Simulation summary

According to PBE0-D3(BJ)//ωB97X-D3(BJ), the gas-phase dissociative electron attachment e⁻ + GeMeI → GeI + CH3⁻ (remark: not checked against measurements) has a 0 K thermochemical threshold energy of 2.64 eV.

At the DFT-r2SCAN level, an O vacancy in amorphous InGaZnO4 of low density (5.53 g/cm³) (168-atom sample no. 8, Fermi level at the conduction band minimum, against ½O2) (remark: a learned potential made the glass; not checked against measurements) shows an E$_{form}$ (q = +2, most stable site) of 2.64 eV and an E$_{form}$ (q = 0, most stable site) of 2.80 eV.

At the ωB97M-V//ωB97X-D3(BJ) level, the gas-phase dissociative ionization e⁻ + IrMeF → IrF + CH3⁺ + 2 e⁻ (remark: not checked against measurements; includes a large, rough spin-orbit shift; a ground state's spin is unsure) shows a 0 K thermochemical threshold energy of 12.48 eV.

At the r2SCAN-D4/SMD//B3LYP-D4 with no outer waters and a literature proton hydration energy level, the aqueous half-reaction [Co(C6H5N3)(H2O)5]³⁺ + e⁻ ⇌ [Co(C6H5N3)(H2O)5]²⁺ (ligand, in any protonation state: benzotriazole) (remark: the same calculation in ωB97M-V/SMD missed its lab check; the method's mean absolute error on like measurements is 0.26 V) shows a standard reduction potential vs. SHE of 1.75 V.

At the PBEsol + Boltzmann transport with a constant relaxation time level, TiP-type HfP (No. 194) (structure optimized with r2SCAN) (remark: the same calculation in r2SCAN missed its lab check on Hall coefficients for a constant mean free path) shows an ordinary R$_{H}$ (B ∥ a, B → 0, 295 K) of -19.2 ×10⁻¹⁰ m³/C, a low-field ordinary Hall coefficient R$_{H}$ at 295 K for B ∥ c of -8.48 ×10⁻¹⁰ m³/C and a directional mean of the ordinary Hall coefficient for ω$_{cτ}$ ≪ 1 at 295 K (R$_{H}$ < 0 for electrons) of -15.6 ×10⁻¹⁰ m³/C.

At the r2SCAN-D4//ωB97X-D3(BJ) level, dissociative electron attachment to gas-phase SiF$_{2}$(NCO) forming NCO⁻ and SiF$_{2}$ (remark: not checked against measurements) shows a 0 K thermochemical threshold energy of -0.12 eV.

According to r2SCAN with HSE06 band edges + a hydrogenic model with r2SCAN's band mass, substitutional F on the O site in β-Ga$_{2}$O$_{3}$ (No. 12) (4i site, CN = 3 (Ga), mean d = 1.91 Å) (remark: the host's gap may be too narrow; this method missed its lab check) has a charge-state transition level (0/+) referenced to the VBM of 4.17 eV and a charge-state transition level (0/+) under the CBM of 0.03 eV.

According to PBEsol on HSE06 geometries, a pair made of substitutional C on the Si site and a Si-site vacancy in beta-Si$_{3}$N$_{4}$ (No. 176) (charge 0, spin 1, about C1 symmetry, nucleus: Si with 4 N at 1.70 to 1.84 Å, 3.02 Å from the atom with the most spin) (remark: the ground state is unsure; the isotropic part lacks core polarization) has a Fermi-contact hyperfine coupling a for silicon-29 of 4.73 MHz and a ²⁹Si anisotropic hyperfine parameter b (with A∥ = a + 2b) of -0.65 MHz.

At the ωB97M-V//ωB97X-D3(BJ) level, the gas-phase dissociation GeH2(CO)⁺ → GeH2⁺ (as loosely held pieces) + CO (remark: not checked against measurements) shows an energy change on dissociation at 0 K of 0.85 eV.

According to PBEsol on rescaled r2SCAN geometries, an unsupported 0.41-nm-thick nanosheet with (111) faces, made of cubic Cu (No. 225) (thickness of 2 atomic planes) (remark: not checked against measurements) has an excess energy with respect to bulk at 0 K of 0.551 eV per atom and an effective surface energy γ$_{eff}$ at 0 K (excess energy per nominal area) of 1.61 J/m2.

At the ωB97M-V//PBE0-D3(BJ) level, the gas-phase reaction SiH3(SiMe3) → SiH2 + SiHMe3 shows a heat of reaction at 298 K (ΔH, negative if exothermic) of 214.1 kJ mol⁻¹, a ΔG$_{r}$ at 298 K and 1 bar of 170 kJ mol⁻¹, a ΔG$_{r}$ at 500 K and 1 bar of 140 kJ mol⁻¹ and a ΔG$_{r}$ at 700 K and 1 bar of 110 kJ mol⁻¹.

According to B2GP-PLYP-D3(BJ)//ωB97X-D3(BJ), the vapor-phase elimination of atomic O from SeOF$_{4}$ to give SeF$_{4}$ (remark: not checked against measurements) has a bond strength (BDE, 0 K) of 1.77 eV.

According to rev-vdW-DF2, the reaction Al(CH3)2Cl2* → Al(CH3)Cl2* + CH3* on Al-terminated θ-CuAl2(001) (remark: this method missed its lab check) has an E$_{a}$ from the adsorbed reactant of 0.62 eV.

At the ωB97M-V//ωB97X-D3(BJ) level, the gas-phase dissociative electron attachment e⁻ + GeMe3(OCH2CF3) → GeMe3 + OCH2CF3⁻ (remark: not checked against measurements) shows a 0 K thermochemical threshold energy of 1.71 eV.

At the HSE06 on r2SCAN geometries level, an O atom (bonded to 2 In and 2 Zn; 3.70 Å from the defect) at interstitial H (charge +1; as a hydroxyl; nearest metals Zn at 2.4 Å, Ga at 2.5 Å, In at 2.7 Å, Zn at 2.8 Å and Ga at 3.1 Å) in amorphous In-Ga-Zn oxide (In:Ga:Zn = 2:1:1) (remark: such values missed their lab check; a learned potential made the glass; the sign means little, as η is near 1) shows an oxygen-17 quadrupolar coupling C_Q of 2.85 MHz.

At the r2SCAN on r2SCAN+rVV10 geometries level, a Mo atom (in Cl2MoO; bonded to O and 2 Cl, and to 2 O of the surface) of the adsorbed product of the step O-H* + O-MoOCl3* → (O)2MoOCl2* + HCl (earlier: MoOCl4 binds at O-H and loses Cl as HCl) on amorphous SiO$_{2}$ with 4.1 OH groups/nm² (at a coverage of 0.69/nm²) (remark: one small patch, and a learned potential made the glass; the surface is metastable, as it has a lower form; the product may have lower forms) shows a ground-state Bader charge of Mo of 2.62 e.